Calculations on gaseous Ni(EtCp)F⁺ (doublet, cation of: (ethylcyclopentadienyl)fluoronickel) with ωB97X-D3(BJ) yield a zero point energy (ZPE) of 3.879 eV.

With ωB97X-D3(BJ), we obtain for gaseous CoCp(C2H4)⁻ (doublet, anion of: (cyclopentadienyl)(ethylene)cobalt) a zero point energy (ZPE) of 3.647 eV.

With ωB97X-D3(BJ), we obtain for gaseous WCl3(NH2)⁺ (doublet, cation of: amidotrichlorotungsten) a zero point energy (ZPE) of 0.809 eV, a lowest harmonic vibrational frequency of 56 cm-1 and a highest ν_harm of 3578 cm-1.

Calculations on gaseous InMeI2 (name: diiodo(methyl)indium) with ωB97X-D3(BJ) yield a zero point energy (ZPE) of 1.010 eV and a highest ν_harm of 3189 cm-1.

Calculations on gaseous SnCl4(NMe3) (name: tetrachloro(trimethylamine)tin) with ωB97X-D3(BJ) yield a zero point energy (ZPE) of 3.544 eV.

Calculations on gaseous Ge(NHMe)4⁺ (doublet, cation of: tetrakis(methylamino)germane) with ωB97X-D3(BJ) yield a zero point energy (ZPE) of 5.911 eV.

With ωB97X-D3(BJ), we obtain for gaseous Sn(NEtMe) (name: (ethylmethylamido)tin) a zero point energy (ZPE) of 3.008 eV.

With ωB97X-D3(BJ), we obtain for gaseous InH3(CO) (name: carbonyltrihydridoindium) a zero point energy (ZPE) of 0.667 eV, a lowest harmonic vibrational frequency of 111 cm-1 and a highest ν_harm of 2283 cm-1.

Calculations on gaseous In(OiPr)3⁺ (doublet, cation of: triisopropoxoindium) with ωB97X-D3(BJ) yield a zero point energy (ZPE) of 7.989 eV.

With ωB97X-D3(BJ), we obtain for gaseous Rh(CO)(CNMe)⁺ (singlet, cation of: carbonyl(methyl isocyanide)rhodium) (remark: a ground state's spin is unsure) a zero point energy (ZPE) of 1.543 eV.

Calculations on gaseous Ir(allyl)(CO)2⁺ (doublet, cation of: (allyl)dicarbonyliridium) with ωB97X-D3(BJ) yield a zero point energy (ZPE) of 2.417 eV.

With ωB97X-D3(BJ), we obtain for gaseous AlMe(OH)⁺ (singlet, cation of: hydroxo(methyl)aluminium) a zero point energy (ZPE) of 1.333 eV, a lowest harmonic vibrational frequency of 144 cm-1 and a highest ν_harm of 4003 cm-1.

With ωB97X-D3(BJ), we obtain for gaseous AlCl(NH3) (name: amminechloroaluminium) a zero point energy (ZPE) of 1.063 eV, a lowest harmonic vibrational frequency of 85 cm-1 and a highest ν_harm of 3614 cm-1.

With ωB97X-D3(BJ), we obtain for gaseous Ag(PF3)⁻ (singlet, anion of: (trifluorophosphine)silver) a zero point energy (ZPE) of 0.230 eV, a lowest harmonic vibrational frequency of 43 cm-1 and a highest ν_harm of 826 cm-1.

Calculations on gaseous CH2I2⁺ (doublet, rearranged, cation of: diiodomethane) with ωB97X-D3(BJ) yield a zero point energy (ZPE) of 0.752 eV, a lowest harmonic vibrational frequency of 150 cm-1 and a highest ν_harm of 3279 cm-1.

Calculations on gaseous GeH2(iPr)⁻ (singlet, anion of: dihydrido(isopropyl)germanium) with ωB97X-D3(BJ) yield a zero point energy (ZPE) of 2.882 eV.